DFT results

Formula; Functional; Remark; Result
interface between CaW and amorphous ZrO2; r2SCAN meta-GGA; a learned potential made the glass; "vacuum work function of the electrode cleaved from the insulator 2.97 eV; unrelaxed W_sep 3.34 J/m2"
interface between OsTi and amorphous HfSiO4; r2SCAN meta-GGA; a learned potential made the glass; "vacuum work function of the electrode cleaved from the insulator 3.28 eV; unrelaxed W_sep 2.30 J/m2"
Pd3Ti on amorphous Al2O3; r2SCAN meta-GGA; a learned potential made the glass; "vacuum work function of the electrode cleaved from the insulator 4.28 eV; unrelaxed W_sep 1.60 J/m2"
AuNb on amorphous Al2O3; r2SCAN meta-GGA; a learned potential made the glass; "vacuum work function of the electrode cleaved from the insulator 4.39 eV; unrelaxed W_sep 0.846 J/m2"
interface between AlLa and amorphous HfSiO4; r2SCAN meta-GGA; a learned potential made the glass; "vacuum work function of the electrode cleaved from the insulator 2.51 eV; unrelaxed W_sep 2.04 J/m2"
interface between AgSn and amorphous HfO2; r2SCAN meta-GGA; a learned potential made the glass; "vacuum work function of the electrode cleaved from the insulator 4.22 eV; unrelaxed W_sep 0.424 J/m2"
interface between NbTi and amorphous ZrO2; r2SCAN meta-GGA; a learned potential made the glass; "vacuum work function of the electrode cleaved from the insulator 3.69 eV; unrelaxed W_sep 4.07 J/m2"
IrOs on amorphous HfSiO4; r2SCAN meta-GGA; a learned potential made the glass; "vacuum work function of the electrode cleaved from the insulator 5.02 eV; unrelaxed W_sep 1.14 J/m2"
interface between Ca3Y and amorphous HfO2; r2SCAN meta-GGA; a learned potential made the glass; vacuum work function of the electrode cleaved from the insulator 2.89 eV
Pd3Al on amorphous Al2O3; r2SCAN meta-GGA; a learned potential made the glass; "vacuum work function of the electrode cleaved from the insulator 4.62 eV; unrelaxed W_sep 1.10 J/m2"
interface between Pd3Al and amorphous HfO2; r2SCAN meta-GGA; a learned potential made the glass; "vacuum work function of the electrode cleaved from the insulator 4.55 eV; unrelaxed W_sep 1.18 J/m2"
AuCo on amorphous HfO2; r2SCAN meta-GGA; a learned potential made the glass; "vacuum work function of the electrode cleaved from the insulator 4.93 eV; unrelaxed W_sep 0.732 J/m2"
interface between Ca and amorphous Al2O3; r2SCAN meta-GGA; a learned potential made the glass; vacuum work function of the electrode cleaved from the insulator 2.81 eV
Os3Ta on amorphous HfO2; r2SCAN meta-GGA; a learned potential made the glass; "vacuum work function of the electrode cleaved from the insulator 4.49 eV; unrelaxed W_sep 2.68 J/m2"
interface between AuSr and amorphous HfO2; r2SCAN meta-GGA; a learned potential made the glass; "vacuum work function of the electrode cleaved from the insulator 2.58 eV; unrelaxed W_sep 2.08 J/m2"
interface between HfOs and amorphous ZrO2; r2SCAN meta-GGA; a learned potential made the glass; "vacuum work function of the electrode cleaved from the insulator 3.66 eV; unrelaxed W_sep 4.32 J/m2"
interface between InPt and amorphous Al2O3; r2SCAN meta-GGA; a learned potential made the glass; "vacuum work function of the electrode cleaved from the insulator 4.14 eV; unrelaxed W_sep 0.902 J/m2"
interface between PtRe and amorphous ZrO2; r2SCAN meta-GGA; a learned potential made the glass; "vacuum work function of the electrode cleaved from the insulator 4.81 eV; unrelaxed W_sep 2.01 J/m2"
interface between NbPt and amorphous HfSiO4; r2SCAN meta-GGA; a learned potential made the glass; "vacuum work function of the electrode cleaved from the insulator 4.08 eV; unrelaxed W_sep 1.70 J/m2"
interface between IrSb and amorphous HfO2; r2SCAN meta-GGA; a learned potential made the glass; "vacuum work function of the electrode cleaved from the insulator 4.45 eV; unrelaxed W_sep 0.207 J/m2"
PtTa on amorphous ZrO2; r2SCAN meta-GGA; a learned potential made the glass; "vacuum work function of the electrode cleaved from the insulator 4.30 eV; unrelaxed W_sep 3.19 J/m2"
interface between CaHf and amorphous ZrO2; r2SCAN meta-GGA; a learned potential made the glass; "vacuum work function of the electrode cleaved from the insulator 2.97 eV; unrelaxed W_sep 3.39 J/m2"
interface between AuSr and amorphous ZrO2; r2SCAN meta-GGA; a learned potential made the glass; "vacuum work function of the electrode cleaved from the insulator 2.60 eV; unrelaxed W_sep 2.22 J/m2"
interface between Al3Hf and amorphous ZrO2; r2SCAN meta-GGA; a learned potential made the glass; "vacuum work function of the electrode cleaved from the insulator 4.03 eV; unrelaxed W_sep 2.22 J/m2"